DFT results

Ta4MnSi (space group P4/mcc) by PBEsol => density of states within about 0.4 eV of the Fermi level 1.009 states/eV per atom, shear modulus (Hill average) 87.75 GPa, Young's modulus (Hill average) 232.1 GPa, elastic constant C11 334.8 GPa, elastic constant C12 161.8 GPa, elastic constant C13 168.0 GPa
tetragonal La1 O4 V1 (space group I41/a, tetragonal), (001)-oriented surface, 5.9 Å thick film by MACE-MPA-0 (machine-learned potential) => surface energy 0.66 J/m2
tetragonal Br4 Cs2 I2 Sn1 (space group I4/mmm, tetragonal), (101)-oriented surface, 12.8 Å thick film by LDA (remark: doubtful: it includes the strain energy of another functional's geometry) => surface energy 0.09 J/m2
tetragonal Ga2 Ru2 Sc1 (space group P4/mbm, tetragonal), neutral Sc on the Ru site (Sc_Ru), 30 atoms per supercell by r²SCAN+SOC => density of states within about 0.4 eV of the Fermi level 0.480 states/eV per atom
Pt2ZnGa2, (100) film, about 14 Å thick (on the ordered crystal's own axes), with Sn for the outermost Ga by HSE06 => density of states within about 0.2 eV of the Fermi level 0.225 states/eV per atom
Zr3Fe (space group Cmcm), (100) surface, 8.1 Å film by r²SCAN+rVV10 => work function 3.34 eV
Fe8RuSi15 (space group I4mm) by SCAN => density of states within about 0.4 eV of the Fermi level 0.345 states/eV per atom
tetragonal Al1 Co1 Ga4 (space group I4/mcm, tetragonal), Zn atom occupying an Al lattice site (Zn_Al), 1 out of 4 by PBEsol => substitution energy 0.41 eV
orthorhombic Mg1 O5 Si2 (space group Cmcm, orthorhombic), (001)-oriented surface, 4.8 Å thick film by HSE06 => electron affinity 3.54 eV
hexagonal P2 Ru1 Sc6 (space group P-62m, hexagonal), (10-10)-oriented surface, 12.4 Å thick film by HSEsol+SOC => computed band gap 0.00 eV
trigonal Mo5 N8 V3 (space group P-3m1, trigonal) by PBEsol => density of states within about 0.4 eV of the Fermi level 0.477 states/eV per atom
tetragonal Cr2 Mn3 V1 (space group P4/mmm, tetragonal), (110)-oriented surface, 9.9 Å thick film by r²SCAN+rVV10 => surface energy 3.57 J/m2
rhombohedral F6 Fr1 Os1 (space group R-3, rhombohedral), (11-20)-oriented surface, 12.1 Å thick film by r²SCAN+D3(BJ)-ATM => electron affinity 5.26 eV
tetragonal Sb1 Sc1 Sr1 (space group I4/mmm, tetragonal), Hf atom occupying a Sc lattice site (Hf_Sc), 1 out of 10 by r2SCAN => density of states within about 0.4 eV of the Fermi level 0.985 states/eV per atom
delafossite AgAlO2 (space group R-3m), H substituting for O, 1 in 14 by vdW-DF2 (remark: doubtful: it includes the strain energy of another functional's geometry) => substitution energy 4.61 eV
monoclinic Sb6 Sc5 Zr1 (space group C2/m, monoclinic), (010)-oriented surface, 18.4 Å thick film by r2SCAN => mean distance to the nearest neighbour 2.898 Å, distance between the film's outermost nuclei 16.94 Å, shortest distance between two atoms 2.799 Å
orthorhombic Al3 B2 N5 (space group Imm2, orthorhombic) by MS-B86bl => mean electron effective mass 0.39 m_e
rutile SnO2 (space group P42/mnm, tetragonal) by PBEsol => mean electron effective mass 0.18 m_e; vs lab value: electron mass = 0.3 m_e (density-of-states)
L12 ScIr3 (space group Pm-3m) by SG4 => density of states within about 0.4 eV of the Fermi level 0.939 states/eV per atom
monoclinic Bi5 S7 (space group C2/m, monoclinic), neutral vacancy on the S sublattice (V_S) (site 3 of 4), 36 atoms per supercell by BEEF-vdW => density of states within about 0.4 eV of the Fermi level 0.219 states/eV per atom
rhombohedral B1 La2 Pd6 (space group R-3m, rhombohedral), (0001)-oriented surface, 10.3 Å thick film by r²SCAN+SOC (remark: doubtful) => work function 3.82 eV
tetragonal Mg1 Mn1 P1 (space group P4/nmm, tetragonal) by r2SCAN => density of states within about 0.4 eV of the Fermi level 0.386 states/eV per atom, spin polarisation near the Fermi level 36.39 %, largest spin moment on one atom 2.439 μB
tetragonal Al1 Ca1 Ir2 Nb1 (space group I-4m2, tetragonal), (100)-oriented surface, 6.2 Å thick film by LDA => computed band gap 0.00 eV
NbRh (space group Pmma), (100) surface, 20.4 Å film by HSE06 => work function 4.26 eV
tetragonal Ba1 Fe1 Si3 (space group I4mm, tetragonal) by MACE-MPA-0 (machine-learned potential) => volume 18.7 Å³/atom
cubic TiS2 (space group Fd-3m, cubic) by r2SCAN => formation energy -1.50 eV/atom; vs lab value: TiS2 (hexagonal, P-3m1): formation enthalpy = -407.1 kJ/mol (298 K)
orthorhombic Ag5 Mg6 Sn1 (space group Immm, orthorhombic), As atom occupying a Sn lattice site (As_Sn), 1 out of 4 by HSE06 => density of states within about 0.4 eV of the Fermi level 0.242 states/eV per atom
Ba3Mg3Cu2Au (space group P-6) by PBEsol => density of states within about 0.4 eV of the Fermi level 0.675 states/eV per atom, energy of mixing from BaMgAu and BaMgCu in the P-62m structure 1.852 meV/atom
monoclinic Bi1 Rh1 Sr1 (space group P21/m, monoclinic), (100)-oriented surface, 10.9 Å thick film by r2SCAN => mean distance to the nearest neighbour 2.782 Å, distance between the film's outermost nuclei 8.291 Å, shortest distance between two atoms 2.699 Å
cubic P1 Pt1 S1 (space group P213, cubic) by r2SCAN => volume 16.7 Å³/atom
Pt3AuZn4 (space group P4/mmm), (110) surface, 8.1 Å film by r2SCAN => density of states within about 0.2 eV of the Fermi level 0.352 states/eV per atom
monoclinic Ag1 Ni3 Ru2 (space group Pm, monoclinic) by PBEsol => density of states within about 0.4 eV of the Fermi level 1.576 states/eV per atom, spin polarisation near the Fermi level -2.29 %, largest spin moment on one atom 0.427 μB